First-principles data

We ran r2SCAN on La2YTiO6 (P21/c) and found that its total magnetic moment per atom is 0.10 μB/atom.
When ordered ZrW0.5Mo1.5 (#166) is calculated with r2SCAN, the total magnetic moment per atom is 0.00 μB/atom.
We ran r2SCAN+U on Pd2NiCl6 (#12) and found that its total magnetic moment per atom is 0.00 μB/atom.
When Be3Sr4Si3F2 (#160) is calculated with r2SCAN, the total magnetic moment per atom is 0.00 μB/atom.
When TiF4 (#139) is calculated with r2SCAN+rVV10, the total magnetic moment per atom is 0.00 μB/atom.
We ran r2SCAN+rVV10 on Re2Gd2I (#194) (remark: the magnetic order is undecided) and found that its total magnetic moment per atom is 2.90 μB/atom.
We ran r2SCAN on Cs2SbI6 (#225) and found that its total magnetic moment per atom is 0.00 μB/atom.
We ran r2SCAN on Ba2Fe3NiAs4 (Ibam) and found that its total magnetic moment per atom is 0.00 μB/atom.
When RbNiSe2H (#11) is calculated with r2SCAN, the total magnetic moment per atom is 0.00 μB/atom.
When ScSrF5 (#15) is calculated with r2SCAN+rVV10, the total magnetic moment per atom is 0.00 μB/atom.
When K2MnI4 (P21/m) is calculated with r2SCAN+U+rVV10, the total magnetic moment per atom is 0.00 μB/atom.
We ran r2SCAN on FeMnNiCl6 (#34) and found that its total magnetic moment per atom is 0.00 μB/atom.
We ran PBE on FeScC (#131) and found that its total magnetic moment per atom is 0.00 μB/atom.
When CoSc2Si2 (#12) is calculated with r2SCAN (remark: the magnetic order is undecided), the total magnetic moment per atom is 0.02 μB/atom.
We ran PBEsol on CuY2NaGe2 (#26) and found that its total magnetic moment per atom is 0.00 μB/atom.
We ran PBE on In4Au11Eu5 (#87) and found that its total magnetic moment per atom is 0.00 μB/atom.